Task: estimate the PET-OMat-S (machine-learned potential) result for MoCu3S4 (molybdenum copper sulfide) (P-43m).
Answer: shear modulus (Hill average) 26.22 GPa, Young's modulus (Hill average) 65.87 GPa, elastic constant C11 95.68 GPa, elastic constant C12 19.70 GPa, elastic constant C44 20.38 GPa and Poisson's ratio (Hill average) 0.256

Task: estimate the PET-MAD-S 1.6+D3(BJ) (machine-learned potential) result for CsNaLiSb (cesium sodium lithium antimonide) (P21/m).
Answer: shear modulus (Hill average) 7.29 GPa, Young's modulus (Hill average) 18.28 GPa, Poisson's ratio (Hill average) 0.254, longitudinal speed of sound in a polycrystal 2.609 km/s, transverse speed of sound in a polycrystal 1.498 km/s and elastic Debye temperature 149.5 K

Task: estimate the EAM (force field) result for MgTiFe4 (F-43m).
Answer: shear modulus (Hill average) 74.73 GPa, Young's modulus (Hill average) 193.6 GPa, elastic constant C11 245.5 GPa, elastic constant C12 113.8 GPa, elastic constant C44 81.30 GPa and Poisson's ratio (Hill average) 0.295

Task: estimate the SevenNet-l3i5 (machine-learned potential) result for VSi3C4 (R3m).
Answer: shear modulus (Hill average) 77.15 GPa, Young's modulus (Hill average) 205.4 GPa, elastic constant C11 351.2 GPa, elastic constant C12 139.6 GPa, elastic constant C13 128.5 GPa and elastic constant C33 334.1 GPa

Q: What does PET-OMat-S (machine-learned potential) give for LaCoInGaBi (P1)?
A: The shear modulus (Hill average) is 17.92 GPa, the Young's modulus (Hill average) is 48.15 GPa, the highest zone-centre vibration of the computed cell is 290.9 cm⁻¹, the energy relative to the Pmmm order is 62.38 meV/atom, the Poisson's ratio (Hill average) is 0.344 and the longitudinal speed of sound in a polycrystal is 3.105 km/s.

Task: estimate the DFT-HSE06 result for Cs2KMoF6 (Fm-3m).
Answer: shear modulus (Hill average) 16.61 GPa, Young's modulus (Hill average) 42.91 GPa, elastic constant C11 70.10 GPa, elastic constant C12 16.44 GPa, elastic constant C44 11.93 GPa and largest spin moment on one atom 2.602 μB

Q: What does PET-OMAD-S (machine-learned potential) give for Hg6SSe2Te3 (Pmm2)?
A: The shear modulus (Hill average) is 9.97 GPa, the Young's modulus (Hill average) is 27.86 GPa, the Poisson's ratio (Hill average) is 0.398, the longitudinal speed of sound in a polycrystal is 2.723 km/s, the transverse speed of sound in a polycrystal is 1.122 km/s and the elastic Debye temperature is 120.3 K.

Q: What does DFT-PBEsol give for FeNi4 intermetallic (I4/m)?
A: The shear modulus (Hill average) is 103.0 GPa, the Young's modulus (Hill average) is 267.8 GPa, the Poisson's ratio (Hill average) is 0.300, the longitudinal speed of sound in a polycrystal is 6.280 km/s, the transverse speed of sound in a polycrystal is 3.355 km/s and the elastic Debye temperature is 508.7 K.

Q: What does PET-MAD-S 1.6 (machine-learned potential) give for SnPd2SbBi2 (Cm) (remark: doubtful: it relaxed to a cell whose proportions differ from the given one's by over 8%)?
A: The shear modulus (Hill average) is 13.10 GPa, the Young's modulus (Hill average) is 36.51 GPa, the Poisson's ratio (Hill average) is 0.393, the longitudinal speed of sound in a polycrystal is 2.815 km/s, the transverse speed of sound in a polycrystal is 1.181 km/s and the elastic Debye temperature is 134.8 K.

Task: estimate the EAM (force field) result for Au8Ag3 intermetallic (C2/m).
Answer: shear modulus (Hill average) 31.96 GPa, Young's modulus (Hill average) 89.70 GPa, Poisson's ratio (Hill average) 0.403, longitudinal speed of sound in a polycrystal 3.397 km/s, transverse speed of sound in a polycrystal 1.368 km/s and elastic Debye temperature 180.2 K

Task: estimate the MACE-MPA-0 (machine-learned potential) result for Co4PtFe4 intermetallic (I4/mmm).
Answer: shear modulus (Hill average) 59.53 GPa, Young's modulus (Hill average) 159.9 GPa, elastic constant C11 282.9 GPa, elastic constant C12 67.03 GPa, elastic constant C13 159.4 GPa and elastic constant C33 187.4 GPa

Task: estimate the DFT-r2SCAN result for SrPbF6 (strontium lead fluoride) (R-3).
Answer: shear modulus (Hill average) 23.28 GPa, Young's modulus (Hill average) 60.67 GPa, elastic constant C11 90.08 GPa, elastic constant C12 35.18 GPa and elastic constant C13 20.58 GPa

Task: estimate the PET-OMAD-S (machine-learned potential) result for Ir4Cu3Al intermetallic (I4/mmm).
Answer: shear modulus (Hill average) 88.39 GPa, Young's modulus (Hill average) 236.8 GPa, elastic constant C11 406.6 GPa, elastic constant C12 114.5 GPa, elastic constant C13 218.3 GPa and elastic constant C33 296.2 GPa

Task: estimate the SevenNet-l3i5 (machine-learned potential) result for ordered Mn2Ga0.5Al0.5 (Cmmm) (remark: doubtful: it relaxed to a cell whose proportions differ from the given one's by over 8%).
Answer: shear modulus (Hill average) 62.01 GPa, Young's modulus (Hill average) 158.7 GPa, Poisson's ratio (Hill average) 0.279, longitudinal speed of sound in a polycrystal 5.312 km/s, transverse speed of sound in a polycrystal 2.939 km/s and elastic Debye temperature 423.5 K

Q: What does PET-OMAD-S (machine-learned potential) give for Cd2GeSe4 (Aem2)?
A: The shear modulus (Hill average) is 15.58 GPa, the Young's modulus (Hill average) is 40.79 GPa, the highest zone-centre vibration of the computed cell is 275.4 cm⁻¹, the energy relative to the I-4 order is 55.01 meV/atom, the Poisson's ratio (Hill average) is 0.309 and the longitudinal speed of sound in a polycrystal is 3.174 km/s.

Task: estimate the SevenNet-l3i5 (machine-learned potential) result for FeCo8 intermetallic (I4/mmm).
Answer: shear modulus (Hill average) 83.11 GPa, Young's modulus (Hill average) 200.8 GPa, elastic constant C11 273.7 GPa, elastic constant C12 -7.61 GPa, elastic constant C13 86.10 GPa and elastic constant C33 156.4 GPa

Q: What does SevenNet-l3i5 (machine-learned potential) give for ordered Cs0.5K0.5O (C2/c)?
A: The shear modulus (Hill average) is 8.46 GPa, the Young's modulus (Hill average) is 22.68 GPa, the Poisson's ratio (Hill average) is 0.341, the longitudinal speed of sound in a polycrystal is 3.132 km/s, the transverse speed of sound in a polycrystal is 1.539 km/s and the elastic Debye temperature is 179.1 K.

Task: estimate the MACE-MPA-0 (machine-learned potential) result for CuAl5 (P-3m1).
Answer: shear modulus (Hill average) 28.33 GPa, Young's modulus (Hill average) 76.61 GPa, elastic constant C11 121.2 GPa, elastic constant C12 67.47 GPa, elastic constant C13 69.03 GPa and elastic constant C33 122.9 GPa

Task: estimate the DFT-PBEsol result for NaCrS2 (sodium chromium sulfide) (P-3m1) (using the NaRhS2 cell parameters).
Answer: shear modulus (Hill average) 40.14 GPa, Young's modulus (Hill average) 99.91 GPa, elastic constant C11 130.4 GPa, elastic constant C12 39.13 GPa, elastic constant C13 34.33 GPa and elastic constant C33 112.5 GPa

Q: What does PET-OMat-S (machine-learned potential) give for SrBiCuS2Se (Cmcm)?
A: The shear modulus (Hill average) is 21.55 GPa, the Young's modulus (Hill average) is 55.65 GPa, the Poisson's ratio (Hill average) is 0.291, the longitudinal speed of sound in a polycrystal is 3.580 km/s, the transverse speed of sound in a polycrystal is 1.943 km/s and the elastic Debye temperature is 222.5 K.

Task: estimate the EAM (force field) result for Pt2Pd3Cu intermetallic (P4/mmm).
Answer: shear modulus (Hill average) 59.87 GPa, Young's modulus (Hill average) 163.3 GPa, elastic constant C11 301.6 GPa, elastic constant C12 138.9 GPa, elastic constant C13 174.2 GPa and elastic constant C33 228.6 GPa

Q: What does DFT-PBEsol give for AuRhSe2 (gold rhodium selenide) (P63/mmc)?
A: The shear modulus (Hill average) is 24.49 GPa, the Young's modulus (Hill average) is 67.69 GPa, the elastic constant C11 is 115.0 GPa, the elastic constant C12 is 55.70 GPa, the elastic constant C13 is 84.19 GPa and the elastic constant C33 is 275.9 GPa.

Task: estimate the PET-OMat-S (machine-learned potential) result for Mg5Sn3 intermetallic (P4/mmm) (using the Cd5Sn3 cell parameters).
Answer: shear modulus (Hill average) 9.14 GPa, Young's modulus (Hill average) 25.37 GPa, elastic constant C11 71.76 GPa, elastic constant C12 30.08 GPa, elastic constant C13 23.34 GPa and elastic constant C33 50.88 GPa

Task: estimate the SevenNet-0 (machine-learned potential) result for Pt5Ni7 (Cm).
Answer: shear modulus (Hill average) 58.84 GPa, Young's modulus (Hill average) 162.0 GPa, Poisson's ratio (Hill average) 0.376, longitudinal speed of sound in a polycrystal 4.473 km/s, transverse speed of sound in a polycrystal 1.992 km/s and elastic Debye temperature 285.0 K